Cd4Se3Te, isolated sheet by hybrid DFT (HSE06) (remark: doubtful: the gap is so narrow that the bands may be inverted) => orientationally averaged effective hole mass (harmonic average) 0.208 m_0
GaIn2KI4 (P2/m) by hybrid DFT (HSE06) => calculated minimum direct energy gap 1.946 eV